DFT results

1. InGaSe₂ (indium gallium selenide) (space group P3m1), 2D slab, 1L nanosheet: PET-OMat-S+D3(BJ) (machine-learned potential) cleaving energy 0.30 J m⁻²
2. Mg₃ICl₅ (space group P31m), 2D slab, 2 monolayers: PET-OMAD-S+D3(BJ) (machine-learned potential) cleaving energy 0.27 J m⁻²
3. Tl2O (space group R-3m), sheet, 3 layers: r2SCAN+D3(BJ) cleaving energy 0.35 J m⁻²
4. MoSeTe (space group P3̄m1), 2D slab, 2 monolayers: PBE+D3(BJ) cleaving energy 0.64 J m⁻²
5. GeC (space group P-6m2), sheet, 3 layers: rev-vdW-DF2 cleaving energy 0.36 J m⁻²
6. TaSnSe4 (space group P2/m), sheet, 1 layer: optB88-vdW cleaving energy 0.38 J m⁻²
7. monoclinic InSe (space group C2/m), sheet, 1 layer: MACE-MPA-0+D3(BJ) (machine-learned potential) cleaving energy 0.48 J m⁻²
8. Mo₄S₃Te₅ (space group Pm), 2D slab, 2 monolayers: PBE+D3(BJ) cleaving energy 0.46 J m⁻²
9. HfTe₅ (hafnium telluride) (space group Cmcm), 2D slab, 1L nanosheet: PBE+D3(BJ) (remark: doubtful) cleaving energy 0.36 J m⁻²
10. tetragonal SnO, 2D slab, 4 monolayers: rev-vdW-DF2 cleaving energy 0.42 J m⁻²
11. ZrSnS4 (space group P2/m), sheet, 2 layers: optB88-vdW cleaving energy 0.42 J m⁻²
12. GeP (space group C2/m), sheet, 1 layer: PBE+D3(BJ) cleaving energy 0.51 J m⁻²
13. Janus SnSSe (space group P3m1), 2D slab, 2 monolayers: PBE+D3 cleaving energy 0.31 J m⁻²
14. Sb2Se3 (space group Pnma), sheet, 2 layers: MACE-MPA-0+D3(BJ) (machine-learned potential) cleaving energy 0.50 J m⁻²
15. MgZnI₄ (magnesium zinc iodide) (space group P2/m), 2D slab, 2 monolayers: PET-OMAD-S+D3(BJ) (machine-learned potential) cleaving energy 0.38 J m⁻²
16. GeIn2Te4 (space group R-3m), sheet, 2 layers: DFT-LDA cleaving energy 0.23 J m⁻²
17. HfTaTe₄ (hafnium tantalum telluride) (space group P2/m), 2D slab, 4 monolayers: r2SCAN+D3(BJ) cleaving energy 0.41 J m⁻²
18. WMoSSe3 (space group Pmn21), sheet, 3 layers: PET-OMat-S+D3(BJ) (machine-learned potential) cleaving energy 0.56 J m⁻²
19. SnGeS4 (space group P2/m), sheet, 1 layer: LDA (VWN) (remark: doubtful: it includes the strain energy of another functional's geometry) cleaving energy 0.18 J m⁻²
20. Bi₂Sb₂SeTe₅ (space group Pm), 2D slab, 1L nanosheet: r2SCAN+D3(BJ) cleaving energy 0.31 J m⁻²
21. Sn₂SSe₃ (space group Pm), 2D slab, 1L nanosheet: PBE+D3(BJ) cleaving energy 0.35 J m⁻²
22. WSSe (space group P3̄m1), 2D slab, 3 monolayers: PET-OMat-S (machine-learned potential) (remark: doubtful: it includes the strain energy of another functional's geometry) cleaving energy -0.17 J m⁻²
23. Sb₂SeTe₂ (space group R3m), 2D slab, 3 monolayers: PBE+D3(BJ) cleaving energy 0.52 J m⁻²
24. ScSbSe₂Te (space group R3m), 2D slab, 3 monolayers: MACE-MPA-0+D3(BJ) (machine-learned potential) cleaving energy 0.58 J m⁻²